Computed values

Task: estimate the HSE06 ΔSCF on r2SCAN geometries result for a Ga atom (with a share of the trapped electrons; neighbours O at 1.94, 1.96 and 1.99 Å; nearest metal Zn at 2.49 Å; 2.6 Å from the defect) at interstitial H (charge -1; as a hydroxyl; nearest metals Ga at 2.4 Å, Ga at 2.5 Å, Ga at 2.5 Å, Ga at 2.6 Å and Zn at 2.6 Å) in amorphous Ga-Zn oxide (Ga:Zn = 5:1) (remark: not checked against measurements; a learned potential made the glass; metals trap two of the electrons; includes a lasting rearrangement of the glass; without the cell's charged background, about 0.2 eV higher per unit of positive charge).
Answer: core-level Ga 2p binding-energy shift (relative to its element's mean in the defect-free film) -0.30 eV

Q: What does HSE06 ΔSCF on r2SCAN geometries give for a Ga atom (with a share of the trapped electrons; neighbours O at 1.89, 1.91 and 1.92 Å; nearest metal Ga at 2.55 Å; 1.58 Å from the defect) at an O vacancy holding one H (charge -1; as H on metal; the missing O was bonded to 3 Ga; nearest metals Ga at 1.6 Å, Ga at 1.7 Å, Ga at 2.2 Å, Zn at 3.3 Å and Ga at 3.5 Å) in amorphous gallium zinc oxide with an atomic Ga:Zn ratio of 2:1 (remark: not checked against measurements; a learned potential made the glass; metals trap two of the electrons; without the cell's charged background, about 0.2 eV higher per unit of positive charge)?
A: The core-level Ga 2p binding-energy shift (relative to its element's mean in the defect-free film) is -0.47 eV.

Q: What does HSE06 ΔSCF on r2SCAN geometries give for a Ga atom (with a share of the trapped electrons; neighbours O at 1.88, 1.90 and 2.02 Å; nearest metal Ga at 2.44 Å; 1.7 Å from the defect) at an O vacancy (charge 0; the missing O was bonded to 2 Ga and 1 Zn; nearest metals Ga at 1.6 Å, Ga at 1.7 Å, Zn at 2.7 Å, Ga at 3.4 Å and Zn at 3.5 Å) in amorphous In-Ga-Zn oxide (In:Ga:Zn = 2:3:1) (remark: not checked against measurements; a learned potential made the glass)?
A: The core-level Ga 2p binding-energy shift (relative to its element's mean in the defect-free film) is 0.05 eV.

Q: What does r2SCAN ΔSCF give for nickel substituting for gallium (Ni_Ga) in beta-Ga2O3 (charge +1, on the Ga site with 6 O at 1.94 to 2.07 Å, atom: Ga with 6 O at 1.92 to 2.11 Å, 3.1 Å from the defect) (remark: such values missed their lab check, which had only other elements)?
A: The core-level Ga 2p binding-energy shift (relative to the same site in the perfect crystal) is 0.38 eV, the core-level Ga 2p binding-energy shift (relative to the mean over Ga's sites in the perfect crystal) is 0.34 eV, the initial-state part of the Ga 2p shift (relative to the same site in the perfect crystal) is 0.45 eV and the final-state (screening) part of the Ga 2p shift (relative to the same site in the perfect crystal) is -0.07 eV.

Task: estimate the LAK ΔSCF on r2SCAN geometries result for a Ga atom (neighbours O at 1.84, 1.85 and 1.87 Å; H at 1.65 Å; nearest metal Ga at 2.98 Å; 1.65 Å from the defect) at an O vacancy holding two H (charge 0; as two H on metals; the missing O was bonded to 3 Ga; nearest metals Ga at 1.6 Å, Ga at 2.1 Å, Ga at 2.4 Å, In at 3.3 Å and Ga at 3.4 Å) in amorphous In-Ga oxide (In:Ga = 1:1) (remark: not checked against measurements; a learned potential made the glass; includes a lasting rearrangement of the glass).
Answer: core-level Ga 2p binding-energy shift (relative to its element's mean in the defect-free film) 0.23 eV

Task: estimate the HSE06 ΔSCF on r2SCAN geometries result for the metal atom (of those within 4 Å) whose 1s level changes most at an O vacancy (charge +2) in amorphous indium gallium oxide with an atomic In:Ga ratio of 2:1 (remark: not checked against measurements; a learned potential made the glass; without the cell's charged background, about 0.2 eV higher per unit of positive charge; some sites aren't minima in HSE06; some sites include a lasting rearrangement of the glass).
Answer: core-level Ga 2p binding-energy shift (relative to its element's mean in the defect-free film, mean over 14 sites where that is Ga) 0.27 eV, core-level Ga 2p binding-energy shift (relative to its element's mean in the defect-free film, lowest of 14 sites where that is Ga) -0.19 eV and core-level Ga 2p binding-energy shift (relative to its element's mean in the defect-free film, highest of 14 sites where that is Ga) 0.70 eV